First-principles data

PET-OMAD-S (machine-learned potential) gives W<sub>Ta</sub> in Nb<sub>2</sub>TaN<sub>3</sub> [Amm2] (substitution level 1/5) a substitution energy of 1.64 eV.
GGA-PBEsol predicts that the VTiO<sub>4</sub>(010) surface [Cmmm] (9.8 Å thin film) has a surface energy of 0.53 J/m2.
GGA-PBE gives a neutral Ga vacancy in zinc-blende GaAs [F-43m] (32-atom cell) (remark: doubtful: the moment doesn't fit the electron count, so bands are partly filled on this k-mesh) a net spin moment of the cell of 1.888 μB and a largest spin moment on one atom of 0.129 μB.
DFT-LDA predicts that FeTi<sub>2</sub>Hf [P4/mmm] has an energy of formation of -0.22 eV/atom.